AM05 run on WMoSi2 (P4mm) finished: formation energy = -0.5 eV/atom
DFT-LDA run on thortveitite-type scandium disilicate (remark: doubtful: it includes the strain energy of another functional's geometry) finished: formation energy = -3.6 eV/atom
MACE-MPA-0 (machine-learned potential) run on Sc4TiC4 (I4/m) finished: formation energy = -0.5 eV/atom
r²SCAN run on ordered Ba2CuAs0.5P0.5 (P2/m) finished: formation energy = -0.6 eV/atom
DFT-LDA run on TiZnBi (I4/mmm) (remark: doubtful: it includes the strain energy of another functional's geometry) finished: formation energy = -0.2 eV/atom
r2SCAN+SOC run on ordered Pb2CdSe2.5Te0.5 (P-3m1) finished: formation energy = -0.6 eV/atom
DFT-LDA run on ZrAu2Al (Fm-3m) finished: formation energy = -0.6 eV/atom
r²SCAN run on ordered Ga0.75Al0.25P0.75Sb0.25 (R3m) finished: formation energy = -0.4 eV/atom
MS2 run on RbKPdBr4 (Pmmm) (remark: doubtful: it includes the strain energy of another functional's geometry) finished: formation energy = -1.3 eV/atom
PET-MAD-S 1.6+D3(BJ) (machine-learned potential) run on BeZnS2 (Cm) finished: formation energy = -1.2 eV/atom
MS2 run on MoCoAl2 (P4/mmm) (remark: not the ground state; doubtful) finished: formation energy = -0.2 eV/atom
DFT-LDA run on BaRh2AsP (I4mm) finished: formation energy = -0.9 eV/atom
LAK run on PbZnSeTe (P3m1) (remark: doubtful: it includes the strain energy of another functional's geometry) finished: formation energy = -0.5 eV/atom
MACE-MPA-0 (machine-learned potential) run on InBiO4 (P2/c) finished: formation energy = -1.3 eV/atom
r²SCAN run on Mo6B3C (Amm2) finished: formation energy = -0.2 eV/atom
rVV10 run on SnWS4 (R3m) finished: formation energy = -0.4 eV/atom
GGA-PBEsol run on In5AlSb4As2 (P3m1) finished: formation energy = -0.1 eV/atom
GGA-PBEsol run on FeCo3B2 (Fmm2) finished: formation energy = -0.3 eV/atom
HSE run on BeMn4Se2Te3 (Cm) (remark: not the ground state) finished: formation energy = -0.8 eV/atom
GGA-PBEsol run on α-NaFeO2-type SrHfN2 (R-3m) finished: formation energy = -1.5 eV/atom
r2SCAN+D3(BJ) run on BaRh2Ga (R-3m) finished: formation energy = -0.5 eV/atom
MACE-MPA-0 (machine-learned potential) run on Nb3W3Ge2Si (P-62m) finished: formation energy = -0.3 eV/atom
SCAN+rVV10 run on ZrNiSi4 (R-3m) finished: formation energy = -0.4 eV/atom
MACE-MPA-0 (machine-learned potential) run on Ga3AlSbAs3 (Pmm2) finished: formation energy = -0.3 eV/atom
r²SCAN run on Hf4SnPbAs6 (I-42m) finished: formation energy = -0.6 eV/atom
BEEF-vdW run on Pt7Cu (Fm-3m) finished: formation energy = -0.1 eV/atom
DFT-LDA run on Y2AlGaO6 (P21/c) (remark: doubtful: it includes the strain energy of another functional's geometry) finished: formation energy = -3.4 eV/atom
r²SCAN run on AuCuAl (P3m1) finished: formation energy = -0.2 eV/atom
r2SCAN+rVV10+SOC run on Sn9C (R3m) finished: formation energy = 0.4 eV/atom
MACE-MPA-0 (machine-learned potential) run on TiRhCu2 (P4/nmm) finished: formation energy = -0.3 eV/atom
RPA@r2SCAN run on Sc2Ni2Ge (Immm) finished: formation energy = -0.6 eV/atom
PET-OMat-S (machine-learned potential) run on ordered PbS0.25Te0.75 (C2/m) finished: formation energy = -0.4 eV/atom